| Compound | Space group | Case | Functional | Remark | Result |
|---|---|---|---|---|---|
| perovskite barium hafnium sulfide | - | conduction electrons | r2SCAN + SOC | - | absolute Seebeck coefficient S(T = 300 K) at doping level N = 1e+18 cm⁻³ -430 μV K⁻¹; absolute Seebeck coefficient S(T = 300 K) at doping level N = 1e+19 cm⁻³ -254 μV K⁻¹; absolute Seebeck coefficient S(T = 300 K) at doping level N = 1e+20 cm⁻³ -139 μV K⁻¹; absolute Seebeck coefficient S(T = 300 K) at doping level N = 1e+21 cm⁻³ -41 μV K⁻¹ |
| tetragonal RbNa3Li12Si4O16 | I4/m | - | r²SCAN | - | closest Si–O contact distance 1.63 Å; closest Li–O contact distance 1.88 Å; closest Na–O contact distance 2.45 Å; closest Rb–O contact distance 2.92 Å |
| triclinic K2In2B2P4O16(OH)2 | P-1 | - | HSE | - | ion-clamped dielectric constant 2.52; refractive index (RI) 1.59; birefringence 0.016; reflectance in the transparent region below the gap 0.052; high-frequency polarizability α∞ 29.0 Å³ per formula unit |
| CaPdF6 | R-3 | at 300 K | r²SCAN | - | κL along a 1.6 W/m-K; lattice contribution to the b-axis thermal conductivity 1.6 W/m-K; c-axis phonon thermal conductivity kph 2.2 W/m-K |
| LaSb3O9 | Cmcm | at 600 K | r²SCAN | - | median heat-carrier MFP 15 nm; median vg (heat carriers) 2.8 km s⁻¹; median τph (heat carriers) 4.6 ps |
| BaS4O13 | C2/c | - | r²SCAN | - | closest S–O contact distance 1.43 Å; closest Ba–O contact distance 2.76 Å |
| orthorhombic titanium diphosphide | Pnma | - | r²SCAN | - | αV/3 at 300 K 10.1 10⁻⁶/K; mean coefficient of linear thermal expansion from 300 to 1000 K 11.3 10⁻⁶/K; full-QHA average linear expansion coefficient α at 300 K 10.6 10⁻⁶/K; average Gruneisen parameter at 300 K 1.60; thermal pressure coefficient at 300 K 4.0 MPa/K; ΔVZP/V_static 0.71 % of volume |
| trigonal Er2O2(CN2) | P-3m1 | holes in the valence band | HSE | - | absolute Seebeck coefficient S(T = 300 K) at doping level N = 1e+18 cm⁻³ 719 μV K⁻¹; absolute Seebeck coefficient S(T = 300 K) at doping level N = 1e+19 cm⁻³ 521 μV K⁻¹; absolute Seebeck coefficient S(T = 300 K) at doping level N = 1e+20 cm⁻³ 322 μV K⁻¹; absolute Seebeck coefficient S(T = 300 K) at doping level N = 1e+21 cm⁻³ 128 μV K⁻¹ |
| vanthoffite (Na6Mg(SO4)4) | - | - | r²SCAN | - | mean phonon frequency ⟨ω⟩ for Na atoms 180 1/cm; mean phonon frequency ⟨ω⟩ for Mg atoms 308 1/cm; mean phonon frequency ⟨ω⟩ for S atoms 690 1/cm; mean phonon frequency ⟨ω⟩ for O atoms 506 1/cm |
| monoclinic TiV3O8 | Cc | - | r2SCAN+U and HSE06 | signs depend on the cell's orientation | piezoelectric constant d11 1.0 pC/N; piezoelectric constant d12 1.0 pC/N; piezoelectric constant d13 -0.9 pC/N; piezoelectric constant d15 2.2 pC/N; piezoelectric constant d24 -0.4 pC/N; piezoelectric constant d26 -1.4 pC/N |
| Ag3Cu3P2S8 | P1 | electrons | HSE06 + SOC | - | absolute Seebeck coefficient S(T = 900 K) at doping level N = 1e+18 cm⁻³ -521 μV K⁻¹; absolute Seebeck coefficient S(T = 900 K) at doping level N = 1e+19 cm⁻³ -329 μV K⁻¹; absolute Seebeck coefficient S(T = 900 K) at doping level N = 1e+20 cm⁻³ -180 μV K⁻¹; absolute Seebeck coefficient S(T = 900 K) at doping level N = 1e+21 cm⁻³ -105 μV K⁻¹ |
| C12H12CdCl2N2O2 | P-1 | - | r2SCAN+rVV10 | - | vibrational Helmholtz energy A_vib at 50 K 202 meV/atom; vibrational Helmholtz energy A_vib at 100 K 201 meV/atom; vibrational Helmholtz energy A_vib at 200 K 195 meV/atom; vibrational Helmholtz energy A_vib at 298 K 185 meV/atom; vibrational Helmholtz energy A_vib at 600 K 136 meV/atom; vibrational Helmholtz energy A_vib at 1000 K 34 meV/atom |
| monazite-type CaSeO4 | P21/c | electrons | r2SCAN + SOC | - | absolute Seebeck coefficient S(T = 300 K) at doping level N = 1e+18 cm⁻³ -418 μV K⁻¹; absolute Seebeck coefficient S(T = 300 K) at doping level N = 1e+19 cm⁻³ -226 μV K⁻¹; absolute Seebeck coefficient S(T = 300 K) at doping level N = 1e+20 cm⁻³ -77 μV K⁻¹ |
| orthorhombic ZrPdSi | Pnma | conduction electrons | r2SCAN + SOC | The undoped crystal's own electrons and holes change the coefficient by 10 μV/K or more up to 10²⁰ per cm³ at 300 K, up to 10²¹ at 600 K and up to 10²¹ at 900 K, and the second set's often at heavier doping and lower temperature too. Those values hang on the overlap, and on giving electrons and holes the same relaxation time. HSE06 gives these bands no gap | absolute Seebeck coefficient S(T = 600 K) at doping level N = 1e+18 cm⁻³ -10 μV K⁻¹; absolute Seebeck coefficient S(T = 600 K) at doping level N = 1e+19 cm⁻³ -11 μV K⁻¹; absolute Seebeck coefficient S(T = 600 K) at doping level N = 1e+20 cm⁻³ -23 μV K⁻¹; absolute Seebeck coefficient S(T = 600 K) at doping level N = 1e+21 cm⁻³ -70 μV K⁻¹ |
| tetragonal Cu2AlBS4 | I-4 | - | r²SCAN | - | wavenumber of the highest-lying longitudinal polar phonon 631 1/cm |
| tetragonal Sr4Bi2O | I4mm | conduction electrons | r2SCAN + SOC | The undoped crystal's own electrons and holes change the coefficient by 10 μV/K or more up to 10¹⁸ per cm³ at 900 K, and the second set's often at heavier doping and lower temperature too. Those values hang on the gap, and on giving electrons and holes the same relaxation time. r2SCAN usually makes a gap too narrow. HSE06 gives these bands a gap of 0.88 eV | (S²σ/τ)_max at T = 300 K 3.6 ×10¹⁰ W/(m K² s); (S²σ/τ)_max at T = 600 K 13 ×10¹⁰ W/(m K² s); (S²σ/τ)_max at T = 900 K 26 ×10¹⁰ W/(m K² s) |
| V2B3 | Cmcm | - | r²SCAN | - | average linear coefficient of thermal expansion (CTE) at 1000 K 8.4 10⁻⁶/K; average linear coefficient of thermal expansion (CTE) at 1300 K 8.6 10⁻⁶/K |
| orthorhombic ScTaIr2Sb2 | Pmn2_1 | holes in the valence band | HSE06 + SOC | - | (S²σ/τ)_max at T = 300 K 5.9 ×10¹⁰ W/(m K² s); (S²σ/τ)_max at T = 600 K 12 ×10¹⁰ W/(m K² s); (S²σ/τ)_max at T = 900 K 18 ×10¹⁰ W/(m K² s) |
| tetragonal MgCoGaO4 | P4_122 | 600 K | r2SCAN+U | - | phonon thermal conductivity 22 W/m-K; isotope-pure lattice thermal conductivity (LTC) 22 W/m-K; lattice thermal conductivity including grain-boundary scattering (100 nm grains) 12 W/m-K; lattice heat diffusivity 5.5 mm²/s; isochoric heat capacity Cv 3.89 MJ/(m³ K); anharmonic linewidth/frequency (heat-capacity-weighted, %) 1.0 |
| monoclinic copper cadmium germanium selenide | Pc | conduction electrons | r2SCAN + SOC | The undoped crystal's own electrons and holes change the coefficient by 10 μV/K or more up to 10¹⁸ per cm³ at 600 K and up to 10¹⁹ at 900 K, and the second set's often at heavier doping and lower temperature too. Those values hang on the gap, and on giving electrons and holes the same relaxation time. r2SCAN usually makes a gap too narrow. HSE06 gives these bands a gap of 0.85 eV | absolute Seebeck coefficient S(T = 900 K) at doping level N = 1e+18 cm⁻³ -127 μV K⁻¹; absolute Seebeck coefficient S(T = 900 K) at doping level N = 1e+19 cm⁻³ -141 μV K⁻¹; absolute Seebeck coefficient S(T = 900 K) at doping level N = 1e+20 cm⁻³ -121 μV K⁻¹ |
| monoclinic LaY3S6 | P2_1/m | holes in the valence band | HSE06 + SOC | - | absolute Seebeck coefficient S(T = 300 K) at doping level N = 1e+18 cm⁻³ 464 μV K⁻¹; absolute Seebeck coefficient S(T = 300 K) at doping level N = 1e+19 cm⁻³ 270 μV K⁻¹; absolute Seebeck coefficient S(T = 300 K) at doping level N = 1e+20 cm⁻³ 102 μV K⁻¹; absolute Seebeck coefficient S(T = 300 K) at doping level N = 1e+21 cm⁻³ 4 μV K⁻¹ |
| rhombohedral LuZnPO | R-3m | 300 K | r²SCAN | - | median heat-carrier MFP 44 nm; median vg (heat carriers) 2.4 km s⁻¹; median τph (heat carriers) 18 ps |
| rhombohedral AlSiS | R-3m | 300 K | r2SCAN+rVV10 | - | frequency below which phonons contribute 50% of κL 100 1/cm; frequency below which phonons contribute 90% of κL 188 1/cm |
| tetragonal Sr2ZnN2 | I4/mmm | 600 K | r²SCAN | - | a-axis lattice thermal conductivity of a single 100 nm grain 2.6 W/m-K; κL ∥ b (within one 100 nm grain) 2.6 W/m-K; intragrain lattice thermal conductivity along c for a grain size of 100 nm 3.4 W/m-K |